Calculated properties

Ti2RuIr in P4/mmm by r²SCAN -> unscreened plasma energy of free electrons 4.86 eV, least unscreened plasma energy over polarisations 4.16 eV, lowest plasmon 11.36 eV, sunlight absorbed by an opaque piece 44 %, daylight through a 10 nm film 15 %, width of hyperbolic range 0.00 eV
cubic FeTa3 in Pm-3n by r²SCAN -> unscreened plasma energy of free electrons 2.00 eV, lowest plasmon 21.17 eV, plasmonic quality −ε1/ε2 at 633 nm 0.34, sunlight absorbed by an opaque piece 33 %, daylight through a 10 nm film 14 %, mean interband ε2 from 800 to 2500 nm 69